orthorhombic YScAlN<sub>3</sub> (space group Imm2), +3.6% strain along the [001] axis, no transverse cell relaxation by DFT (LDA) => m<sub>h</sub>* (harmonic average over directions) 0.393 mₑ, energy relative to the unstrained structure 18.09 meV atom⁻¹, stress along the uniaxial loading direction (positive for tension) 14.03 GPa
rhombohedral GaAl<sub>6</sub>P<sub>7</sub> (space group R3m), in the GaAl<sub>6</sub>As<sub>7</sub> lattice by DFT-PBE => m<sub>h</sub>* (harmonic average over directions) 0.301 mₑ
monoclinic CdZn<sub>3</sub>Se<sub>2</sub>Te<sub>2</sub> (space group Pm) by BLYP+D3 => m<sub>h</sub>* (harmonic average over directions) 0.188 mₑ
monoclinic In<sub>2</sub>As<sub>3</sub>Al<sub>3</sub>N<sub>8</sub> (space group Pm) by DFT-PBEsol => m<sub>h</sub>* (harmonic average over directions) 1.027 mₑ
rhombohedral KLiTa<sub>2</sub>O<sub>6</sub> (space group R3m) by DFT-r2SCAN (remark: doubtful) => m<sub>h</sub>* (harmonic average over directions) 1.999 mₑ
monoclinic ordered K<sub>0.8</sub>Na<sub>0.2</sub>Cl (space group C2/m), under biaxial strain of -2% in the (001) plane by DFT-PBE => m<sub>h</sub>* (harmonic average over directions) 1.677 mₑ, energy relative to the unstrained structure 3.801 meV atom⁻¹, half-trace of the in-plane stress tensor (compression negative) -0.744 GPa
rhombohedral SnZnO<sub>2</sub> (space group R3m) by r2SCAN+rVV10 (remark: doubtful) => m<sub>h</sub>* (harmonic average over directions) 1.126 mₑ
orthorhombic Cs<sub>4</sub>HFCl<sub>2</sub> (space group Cmmm) by DFT-PBE (remark: doubtful) => m<sub>h</sub>* (harmonic average over directions) 8.061 mₑ
tetragonal Ba<sub>3</sub>Y<sub>2</sub>O<sub>5</sub>F<sub>2</sub> (space group I4/mmm) by DFT-PBEsol => m<sub>h</sub>* (harmonic average over directions) 1.088 mₑ
trigonal Mg<sub>2</sub>ZnO<sub>3</sub> (space group P-3m1), (0001) biaxial strain, ε<sub>∥</sub> = +3%, ε<sub>⊥</sub> = 0 by PBE+D3(BJ) (remark: doubtful) => m<sub>h</sub>* (harmonic average over directions) 1.162 mₑ
GeCP2H5I3 (space group Amm2) by DFT-PBE => m<sub>h</sub>* (harmonic average over directions) 0.982 mₑ
tetragonal TlReS<sub>4</sub> (space group I4<sub>1</sub>/amd), at a pressure of 3 GPa by WC => m<sub>h</sub>* (harmonic average over directions) 0.527 mₑ
monoclinic InSc<sub>3</sub>O<sub>6</sub> (space group Pm), at a pressure of 2 GPa by rev-vdW-DF2 (remark: doubtful) => m<sub>h</sub>* (harmonic average over directions) 1.337 mₑ
In3GaS4 (space group Cm), on the lattice of In3GaSe4 by PBE+D3 => m<sub>h</sub>* (harmonic average over directions) 0.294 mₑ
monoclinic ordered Ge<sub>0.5</sub>Si<sub>2.5</sub>N<sub>4</sub> (space group Pm), under biaxial strain of -2.25% in the (100) plane by GFN1-xTB (tight binding) => m<sub>h</sub>* (harmonic average over directions) 1.841 mₑ, energy relative to the unstrained structure 12.44 meV atom⁻¹, half-trace of the in-plane stress tensor (compression negative) -7.796 GPa
C-type La<sub>2</sub>O<sub>3</sub> by DFT-PBEsol (remark: doubtful) => m<sub>h</sub>* (harmonic average over directions) 1.759 mₑ